Computed values

Task: estimate the DFT-PBE result for AlGa₃InY₃N₈ in Pm, #6 (+2% strain applied along the [001] axis).
Answer: d_max from In to its first coordination shell 2.203 angstrom and ⟨ε⊥⟩ -0.741 %

Task: estimate the DFT (r2SCAN) result for Ga₂AlInO₆ in Cm, #8 (+1.2% strain applied along the [100] axis).
Answer: d_max from In to its first coordination shell 2.059 angstrom and ⟨ε⊥⟩ -2.734 %

Task: estimate the DFT-PBE result for Al₂In₃As₂Sb₃ in Imm2, #44 (-2% strain applied along the [001] axis).
Answer: d_max from In to its first coordination shell 2.825 angstrom and ⟨ε⊥⟩ 0.668 %

Q: What does DFT (r2SCAN) give for SnIn₄Ag₅ in Cm, #8 (-1% (010) biaxial strain)?
A: The d_max from In to its first coordination shell is 3.731 angstrom and the out-of-plane strain normal to (010) is 1.323 %.

Task: estimate the DFT-PBEsol result for Cu₃In₂YO₆ in C2/m, #12 (+2.4% strain applied along the [001] axis).
Answer: d_max from In to its first coordination shell 2.197 angstrom and ⟨ε⊥⟩ -1.100 %

Task: estimate the DFT-PBE result for InSc₅N₆ in C2/m, #12 (-0.5% (001) biaxial strain).
Answer: d_max from In to its first coordination shell 2.356 angstrom and out-of-plane strain normal to (001) 0.336 %

Task: estimate the DFT-PBEsol result for Cu2InAl3 in Fmm2.
Answer: d_max from In to its first coordination shell 3.358 angstrom

Q: What does DFT-PBEsol give for Ga₂In₄P₃As₃ in Cm, #8 (-1% (001) biaxial strain)?
A: The d_max from In to its first coordination shell is 2.612 angstrom and the out-of-plane strain normal to (001) is 0.690 %.

Q: What does DFT-PBE give for ordered In₀.₅Ga₁.₅O₃ in Cm, #8 (-2% strain applied along the [001] axis)?
A: The d_max from In to its first coordination shell is 2.064 angstrom and the ⟨ε⊥⟩ is 0.880 %.

Q: What does DFT-PBEsol give for In3GaAsSb3 in Cm (-1.5% uniaxial strain along [100])?
A: The d_max from In to its first coordination shell is 2.816 angstrom and the ⟨ε⊥⟩ is 0.370 %.

Q: What does DFT-PBEsol give for AlIn₂N₃ in Cmc2₁, #36?
A: The d_max from In to its first coordination shell is 2.165 angstrom.

Task: estimate the DFT-PBEsol result for SnIn₄Ag₃ in Pm, #6 (+1% strain applied along the [001] axis).
Answer: d_max from In to its first coordination shell 3.779 angstrom and ⟨ε⊥⟩ -0.295 %

Task: estimate the DFT-PBEsol result for AlGa₂InSb₄ in Cm, #8 (at 3 gigapascals).
Answer: d_max from In to its first coordination shell 2.758 angstrom and volume change -5.287 %

Task: estimate the DFT-PBEsol result for ordered Sc₀.₅In₀.₅N in Cm, #8 (-3.6% strain applied along the [100] axis).
Answer: d_max from In to its first coordination shell 2.366 angstrom and ⟨ε⊥⟩ 1.166 %

Q: What does DFT-PBEsol give for ordered In₀.₅Ga₀.₅Sb in Cm, #8 (-1.2% (100) biaxial strain)?
A: The d_max from In to its first coordination shell is 2.823 angstrom and the out-of-plane strain normal to (100) is 0.681 %.

Q: What does DFT (r2SCAN) give for GaInAsSb in Pmm2, #25 (-1.5% (010) biaxial strain)?
A: The d_max from In to its first coordination shell is 2.764 angstrom and the out-of-plane strain normal to (010) is 0.955 %.

Task: estimate the DFT-PBE result for InAlSc₆N₈ in P2/m, #10 (+1% strain applied along the [010] axis).
Answer: d_max from In to its first coordination shell 2.306 angstrom and ⟨ε⊥⟩ -0.198 %

Task: estimate the DFT (r2SCAN) result for GaInTeSe in Ima2, #46.
Answer: d_max from In to its first coordination shell 3.599 angstrom

Q: What does DFT-PBEsol give for GaInPAs in Pm, #6 (+2.4% (100) biaxial strain)?
A: The d_max from In to its first coordination shell is 2.649 angstrom and the out-of-plane strain normal to (100) is -2.494 %.

Q: What does DFT (r2SCAN) give for LiInO in C2/m, #12 (at 8 gigapascals)?
A: The d_max from In to its first coordination shell is 2.732 angstrom and the volume change is -10.85 %.

Q: What does DFT-PBEsol give for In₃AsSb₂ in Imm2, #44 (+1.5% (001) biaxial strain)?
A: The d_max from In to its first coordination shell is 2.839 angstrom and the out-of-plane strain normal to (001) is -1.744 %.

Task: estimate the r²SCAN+D3(BJ) result for indium(III) iodide in P2₁/c, #14 (-3% (001) biaxial strain).
Answer: d_max from In to its first coordination shell 2.858 angstrom and out-of-plane strain normal to (001) 3.026 %

Task: estimate the DFT (r2SCAN) result for NbInBa₄O₈ in C2/m, #12 (+1% (100) biaxial strain).
Answer: d_max from In to its first coordination shell 2.255 angstrom and out-of-plane strain normal to (100) -0.788 %

Q: What does DFT (r2SCAN) give for AlInN2 in Cm (+1.5% biaxial strain in the (001) plane)?
A: The d_max from In to its first coordination shell is 2.191 angstrom.

Task: estimate the DFT-PBEsol result for In₂GeSiO₇ in Cm, #8 (-1.5% (001) biaxial strain).
Answer: d_max from In to its first coordination shell 2.258 angstrom and out-of-plane strain normal to (001) 1.547 %

Task: estimate the DFT (r2SCAN) result for ordered In₀.₇₅Ga₀.₂₅ in Cmmm, #65 (-4.5% (100) biaxial strain).
Answer: d_max from In to its first coordination shell 3.442 angstrom and out-of-plane strain normal to (100) 9.250 %

Task: estimate the DFT-PBEsol result for ordered In₀.₅Ga₀.₅N in Cm, #8 (-1.5% strain applied along the [001] axis).
Answer: d_max from In to its first coordination shell 2.166 angstrom and ⟨ε⊥⟩ 0.445 %

Task: estimate the DFT-PBE result for In4AsPSb2 in Pm (-2% uniaxial strain along [100]).
Answer: d_max from In to its first coordination shell 2.870 angstrom and ⟨ε⊥⟩ 0.701 %

Q: What does DFT-PBEsol give for InAl₅As₃P₃ in P1, #1 (+1.2% strain applied along the [100] axis)?
A: The d_max from In to its first coordination shell is 2.618 angstrom and the ⟨ε⊥⟩ is -0.313 %.

Task: estimate the DFT-PBE result for ordered In₀.₂₅Al₀.₇₅Sb in Pmm2, #25 (-0.75% (100) biaxial strain).
Answer: d_max from In to its first coordination shell 2.838 angstrom and out-of-plane strain normal to (100) 0.474 %

Task: estimate the DFT-PBEsol result for In₈CdFe in C222, #21.
Answer: d_max from In to its first coordination shell 3.442 angstrom

Task: estimate the DFT-PBE result for GaInSc₂O₆ in Cm, #8 (-0.75% strain applied along the [010] axis).
Answer: d_max from In to its first coordination shell 2.300 angstrom and ⟨ε⊥⟩ -0.601 %